When Ni$_{12}$PtGa$_{3}$ in P4/mmm, #123 is calculated with DFT (r2SCAN), the platinum site moment is 0.40 μB.

We ran DFT (r2SCAN) on Pd$_{6}$PtAu in P4/mmm, #123 and found that its platinum site moment is 0.50 μB and its gold site moment is 0.05 μB.

When KAmHfZrO$_{6}$ in Cm, #8 is calculated with DFT (r2SCAN), the americium site moment is 5.44 μB.

We ran DFT (r2SCAN) on AgCrNpO6 in P-31c and found that its silver site moment is -0.30 μB, its chromium site moment is 1.47 μB, its neptunium site moment is 1.11 μB and its oxygen site moment is -0.14 μB.

We ran r²SCAN+rVV10 on CsNpTe$_{2}$ in R$\bar{3}$m, #166 and found that its neptunium site moment is 3.86 μB and its tellurium site moment is -0.05 μB.

We ran r²SCAN+U+rVV10 on Ni(NH2SO3)2·4H2O in P-1 and found that its nickel site moment is 1.72 μB.

When Ra$_{3}$Am$_{2}$MoO$_{9}$ in P$\bar{3}$m1, #164 is calculated with DFT (r2SCAN), the americium site moment is 5.10 μB and the molybdenum site moment is 0.32 μB.

When CsNpVI$_{6}$ in P312, #149 is calculated with r²SCAN+U, the neptunium site moment is 3.87 μB and the vanadium site moment is 2.73 μB.

When Sr$_{12}$InGa$_{6}$ in Im$\bar{3}$, #204 is calculated with DFT (r2SCAN), the strontium site moment is 0.05 μB and the gallium site moment is 0.05 μB.

We ran DFT (r2SCAN) on Ti$_{3}$FeRu$_{4}$ in P4/mmm, #123 and found that its iron site moment is 3.42 μB.

We ran r²SCAN+rVV10 on RbSrPuBr$_{6}$ in P$\bar{3}$1c, #163 and found that its plutonium site moment is 4.80 μB.

When ordered Zr$_{0.5}$Ti$_{0.5}$In in P4/mmm, #123 is calculated with DFT (r2SCAN), the zirconium site moment is -0.10 μB and the titanium site moment is 1.03 μB.

We ran DFT (r2SCAN) on tetragonal Al8Fe4Ce in No. 139 and found that its cerium site moment is 0.29 μB.

When KNpSnCl6 in P-31c is calculated with r²SCAN+rVV10, the neptunium site moment is 3.69 μB.

We ran r²SCAN+rVV10 on Pa$_{6}$NCl$_{15}$ in Im$\bar{3}$m, #229 and found that its protactinium site moment is 0.54 μB.

We ran r²SCAN+rVV10 on C$_{20}$H$_{24}$CoN$_{14}$O$_{4}$ in P$\bar{1}$, #2 and found that its cobalt site moment is 2.59 μB.

We ran DFT (r2SCAN) on CrFe$_{8}$ in I4/mmm, #139 and found that its chromium site moment is -2.56 μB.

We ran r²SCAN+U on K$_{2}$NaNpF$_{6}$ in P2$_{1}$/c, #14 and found that its neptunium site moment is 3.43 μB.

We ran DFT (r2SCAN) on Sc5ZrIn4 in Pmmm and found that its zirconium site moment is 0.06 μB.

We ran r²SCAN+rVV10 on hexagonal Bi2IrY6 in No. 189 and found that its iridium site moment is 0.12 μB.

When Sr$_{2}$NiF$_{7}$ in P2$_{1}$/c, #14 is calculated with r²SCAN+U, the nickel site moment is 0.91 μB.

When TiMoBi in Cmcm is calculated with r²SCAN+rVV10, the titanium site moment is 0.16 μB.

When BaSrBiMgO$_{6}$ in F$\bar{4}$3m, #216 is calculated with DFT (r2SCAN), the oxygen site moment is 0.17 μB.

When FePdAgAu in P4mm is calculated with DFT (r2SCAN), the iron site moment is 3.31 μB, the palladium site moment is 0.26 μB and the gold site moment is 0.03 μB.

When ordered Hf$_{0.5}$Zr$_{0.5}$Zn$_{2}$ in F$\bar{4}$3m, #216 is calculated with DFT (r2SCAN), the hafnium site moment is 0.59 μB and the zirconium site moment is 0.73 μB.

We ran DFT (r2SCAN) on Sr$_{2}$Ag$_{2}$RuO$_{6}$ in C2/m, #12 and found that its ruthenium site moment is 1.05 μB.

We ran DFT (r2SCAN) on U$_{3}$Pt$_{4}$ in R$\bar{3}$, #148 and found that its uranium site moment is 2.22 μB.

When FrMn(HSO4)(SO4)·2H2O in P1 is calculated with r²SCAN+U, the manganese site moment is 4.28 μB.

When monoclinic UIn2Cl6 in No. 14 is calculated with r²SCAN+U, the uranium site moment is 1.89 μB.

When Ba$_{2}$Cu$_{3}$O$_{4}$I$_{2}$ in I4/mmm, #139 is calculated with DFT (r2SCAN), the oxygen site moment is 0.07 μB.

When K$_{5}$PaF$_{9}$ in Cmc2$_{1}$, #36 is calculated with DFT (r2SCAN), the protactinium site moment is 0.81 μB.

When Fe$_{2}$NiGa in I4/mmm, #139 is calculated with DFT (r2SCAN), the iron site moment is 2.75 μB, the nickel site moment is 0.43 μB and the gallium site moment is -0.10 μB.